{"formula": "LiRhS2", "sg": "P-3m1", "case": "temperature: 300, bands: hse06, carriers: holes, doping: 19", "xc": "r2SCAN's bands fitted to HSE06's (with spin-orbit coupling)", "band gap of the bands used, in HSE06 with spin-orbit coupling [eV]": 1.94}
{"formula": "H4Li2Mg", "sg": "Cmmm", "case": "temperature: 600, bands: hse06, carriers: holes, doping: 21", "xc": "r2SCAN's bands fitted to HSE06's (with spin-orbit coupling)", "band gap of the bands used, in HSE06 with spin-orbit coupling [eV]": 5.03}
{"formula": "Be2S3Zn", "sg": "Pmn2_1", "case": "temperature: 300, bands: hse06, carriers: holes, doping: 19", "xc": "r2SCAN's bands fitted to HSE06's (with spin-orbit coupling)", "band gap of the bands used, in HSE06 with spin-orbit coupling [eV]": 3.67}
{"formula": "Cu2PdSe4W", "sg": "P-42m", "case": "temperature: 300, bands: hse06, carriers: electrons, doping: 19", "xc": "r2SCAN's bands fitted to HSE06's (with spin-orbit coupling)", "band gap of the bands used, in HSE06 with spin-orbit coupling [eV]": 1.36}
{"formula": "InTiTaO6", "sg": "Pc", "case": "temperature: 300, bands: hse06, carriers: holes, doping: 19", "xc": "r2SCAN's bands fitted to HSE06's (with spin-orbit coupling)", "band gap of the bands used, in HSE06 with spin-orbit coupling [eV]": 4.15}
{"formula": "Sc2GeI2", "sg": "R-3m", "xc": "r2SCAN's bands fitted to HSE06's (with spin-orbit coupling)", "band gap of the bands used, in HSE06 with spin-orbit coupling [eV]": 0.26}
{"formula": "BBe2CuS4", "sg": "I-4", "case": "temperature: 600, bands: hse06, carriers: holes, doping: 19", "xc": "r2SCAN's bands fitted to HSE06's (with spin-orbit coupling)", "band gap of the bands used, in HSE06 with spin-orbit coupling [eV]": 3.04}
{"formula": "Pd3Rb2S4", "sg": "Fddd", "xc": "r2SCAN's bands fitted to HSE06's (with spin-orbit coupling)", "band gap of the bands used, in HSE06 with spin-orbit coupling [eV]": 2.33}